Simulation summary

Formula  Symmetry  Functional  net magnetization [μB/atom]
MnCrTe2Cl  Pnma  r2SCAN+rVV10  0.00